Within PBEsol, ZnCdMg2Se4 (space group #123) (-2.25% biaxial strain parallel to (110)) (remark: doubtful) is found to have a DOS near E_F (about ±0.2 eV) of 0.112 states/eV per atom.
Ga4Se3S (space group #156) was studied in PBE+D3(BJ), where its Hill-averaged shear modulus G_H equals 19.98 GPa, its isotropic Young's modulus in the Voigt–Reuss–Hill (VRH) scheme equals 49.62 GPa, its single-crystal elastic constant C11 equals 96.34 GPa, its single-crystal elastic constant C12 equals 26.53 GPa and its single-crystal elastic constant C13 equals 11.35 GPa.
Within PBE, cubic perovskite CdCsF3 (space group #221) (under uniaxial strain of +2.4% in the [001] direction) is found to have a m_e* of 0.41 m_0.
Fe2CsSiAs (space group #107) (+0.5% biaxial strain parallel to (001)) was studied in PET-OMat-S (machine-learned potential) (remark: doubtful: it relaxed to a cell whose proportions differ from the given one's by over 8%), where its strain energy equals 0.047 meV/atom and its half-trace of the in-plane stress tensor (compression negative) equals 0.067 GPa.
Within LDA (VWN), AlP (space group #187) is found to have a DOS near E_F (about ±0.2 eV) of 0.304 states/eV per atom and an average v_F of 11.56 10⁵ m/s.
SnSi4Ge5 (space group #119) (+3% biaxial strain parallel to (001)) was studied in PBE, where its a equals 4.160 Å, its c lattice constant equals 27.97 Å, its mass density equals 4.076 g cm⁻³, its mean distance to the closest neighbouring atom equals 2.490 Å, its shortest bond length from Sn to its first coordination sphere equals 2.639 Å and its longest center-to-vertex distance in the Sn coordination polyhedron equals 2.639 Å.
Hf2ZnMgO6 (space group #146) was studied in PBEsol, where its calculated smallest direct gap equals 4.543 eV.
Cr2WAlN4 (space group P3m1) was studied in MACE-MPA-0 (machine-learned potential), where its single-crystal elastic constant C44 equals 87.74 GPa, its Poisson's ratio (Hill) equals 0.294, its longitudinal sound speed in the polycrystalline material equals 6.947 km s⁻¹, its aggregate shear-wave velocity V_S equals 3.754 km s⁻¹ and its Debye temperature from elastic constants equals 601.9 K.
Cu3Rh (space group #166) was studied in PET-OMat-S (machine-learned potential), where its single-crystal elastic constant C44 equals 55.02 GPa, its Poisson's ratio (Hill) equals 0.323, its longitudinal sound speed in the polycrystalline material equals 5.095 km s⁻¹, its aggregate shear-wave velocity V_S equals 2.607 km s⁻¹ and its Debye temperature from elastic constants equals 374.0 K.
Within PBEsol, TiSiN2O (space group #9) is found to have an average distance from the Ti site to its 4 nearest neighbors of 1.882 Å.
PbCa2Cl6 (space group #164) was studied in SevenNet-0 (machine-learned potential), where its V/N equals 26.9 Å3/atom.
anti-CdI2-type Ti2O (+1.5% biaxial strain parallel to (0001)) was studied in PBE, where its calculated band gap equals 0.00 eV.